| formula | symmetry | case | theory | remark | result |
|---|---|---|---|---|---|
| Co1 Sc1 Zr2 | Pnma, no. 62 | (100) slab, 12.3 Å film | DFT-LDA | - | DOS near E_F (about ±0.2 eV) 1.304 states/eV per atom |
| Ga3 Ta5 | I4/mcm, no. 140 | (101) slab, 11.3 Å film | rev-vdW-DF2 | - | DOS near E_F (about ±0.2 eV) 0.844 states/eV per atom |
| Ca1 Mg4 Pd2 | P42/mnm, no. 136 | (001) slab, 8.8 Å film | HSE06 hybrid DFT | doubtful | DOS near E_F (about ±0.2 eV) 0.476 states/eV per atom |
| Mo7 Ta1 | R-3m, no. 166 | (10-10) slab, 5.1 Å film | r2SCAN meta-GGA | - | DOS near E_F (about ±0.2 eV) 0.989 states/eV per atom |
| Ba1 Ge3 Rh1 | I4mm, no. 107 | (100) slab, 11.3 Å film | HSE06 hybrid DFT | - | DOS near E_F (about ±0.2 eV) 0.383 states/eV per atom |
| Re4 Si2 Y1 | P42/mnm, no. 136 | (001) slab, 10.3 Å film | r2SCAN meta-GGA | - | DOS near E_F (about ±0.2 eV) 0.479 states/eV per atom |
| In1 Pt3 | I4/mmm, no. 139 | (100) slab, 6.1 Å film | DFT-LDA | - | DOS near E_F (about ±0.2 eV) 0.877 states/eV per atom |
| Nb1 Sn1 Zr1 | I4/mmm, no. 139 | (001) slab, 15.4 Å film | rMS-RPBEl | - | DOS near E_F (about ±0.2 eV) 0.694 states/eV per atom |
| ZrAu3 | Pmmn | (100) surface, 7.2 Å film | r2SCAN+SOC | - | DOS near E_F (about ±0.2 eV) 0.793 states/eV per atom |
| Mo1 Ta2 | C2/m, no. 12 | (100) slab, 8.0 Å film | HSE06 hybrid DFT | - | DOS near E_F (about ±0.2 eV) 0.817 states/eV per atom |
| In2 La1 Pd4 | I4/mmm, no. 139 | (101) slab, 8.7 Å film | r2SCAN meta-GGA | - | DOS near E_F (about ±0.2 eV) 0.438 states/eV per atom |
| Ag1 Cu1 La2 | Pmc21, no. 26 | (110) slab, 11.0 Å film | WC | - | DOS near E_F (about ±0.2 eV) 1.111 states/eV per atom |
| La1 Pd6 Te2 | I4mm, no. 107 | (100) slab, 4.1 Å film | HSE06 hybrid DFT | - | DOS near E_F (about ±0.2 eV) 0.417 states/eV per atom |
| Ti1 V5 | C2/m, no. 12 | (110) slab, 10.9 Å film | DFT (PBEsol) | - | DOS near E_F (about ±0.2 eV) 1.466 states/eV per atom |
| rutile RuO2 | - | - | SCAN+rVV10 | - | DOS near E_F (about ±0.2 eV) 0.485 states/eV per atom |
| Mg2 Pt1 Si1 Sr1 | I4mm, no. 107 | (100) slab, 11.0 Å film | SCAN+rVV10 | - | DOS near E_F (about ±0.2 eV) 0.537 states/eV per atom |
| Hf4CuZn3 | P4/mmm | (110) surface, 9.1 Å film | DFT (PBEsol) | - | DOS near E_F (about ±0.2 eV) 1.026 states/eV per atom |
| ZrTaW2C4 | P21/m | (010) surface, 6.2 Å film | DFT (PBEsol) | - | DOS near E_F (about ±0.2 eV) 0.462 states/eV per atom |
| RuCo2PtAl4 | R-3m | - | MS-PBEl | - | DOS near E_F (about ±0.2 eV) 0.448 states/eV per atom |
| CaCu2Al | R3m | - | r2SCAN meta-GGA | - | DOS near E_F (about ±0.2 eV) 0.445 states/eV per atom; avg. Fermi velocity v_F 6.430 10⁵ m/s |
| N2 Y3 | R-3m, no. 166 | (11-20) slab, 6.9 Å film | r2SCAN meta-GGA | - | DOS near E_F (about ±0.2 eV) 0.687 states/eV per atom |
| Ba1 La3 | - | slab model of the (11-20) surface, about 11 Å thick, with Eu for the outermost Ba | HSE12s | - | DOS near E_F (about ±0.2 eV) 1.376 states/eV per atom; spin polarisation near the Fermi level -0.49 %; highest spin magnetic moment among all atomic sites 7.215 μB |
| NiCu | Pnma | (100) surface, 10.5 Å film | vdW-DF2 | - | DOS near E_F (about ±0.2 eV) 1.157 states/eV per atom; highest spin magnetic moment among all atomic sites 0.419 μB |
| Sc1 Sn1 Y1 | P4/nmm, no. 129 | (101) slab, 7.7 Å film | BEEF-vdW | - | DOS near E_F (about ±0.2 eV) 1.636 states/eV per atom |
| Co1 La1 Sb2 | P4/nmm, no. 129 | (101) slab, 8.0 Å film | r2SCAN meta-GGA | - | DOS near E_F (about ±0.2 eV) 0.393 states/eV per atom; spin polarisation near the Fermi level -9.81 %; highest spin magnetic moment among all atomic sites 1.334 μB |
| Rb2RuCl5Br | I4mm | (100) surface, 3.5 Å film | DFT (PBEsol) | - | DOS near E_F (about ±0.2 eV) 0.837 states/eV per atom; spin polarisation near the Fermi level -100 %; highest spin magnetic moment among all atomic sites 1.320 μB |
| PdCuZnAl | F-43m | - | rev-vdW-DF2 | - | DOS near E_F (about ±0.2 eV) 0.276 states/eV per atom; avg. Fermi velocity v_F 11.63 10⁵ m/s |
| HfZr5Ru4 | P4/mmm | (110) surface, 4.6 Å film | optB88-vdW | doubtful | DOS near E_F (about ±0.2 eV) 0.876 states/eV per atom |
| Pt1 Sb1 Se1 | Pmn21, no. 31 | (100) slab, 10.2 Å film | r2SCAN+D3(BJ) | - | DOS near E_F (about ±0.2 eV) 0.396 states/eV per atom |
| Ge2 Ru1 W1 | Fm-3m, no. 225 | (110) slab, 8.6 Å film | HSE06 hybrid DFT | - | DOS near E_F (about ±0.2 eV) 0.571 states/eV per atom |
| Mg2 Ni2 Sc3 | - | slab model of the (110) surface, about 11 Å thick (on the ordered crystal's own axes), with Cd for the outermost Mg | DFT (PBEsol) | - | DOS near E_F (about ±0.2 eV) 1.058 states/eV per atom; spin polarisation near the Fermi level 7.70 %; highest spin magnetic moment among all atomic sites 0.238 μB |
| Al2 Au2 Zn1 | Pmmn, no. 59 | - | vdW-DF-cx | - | DOS near E_F (about ±0.2 eV) 0.232 states/eV per atom |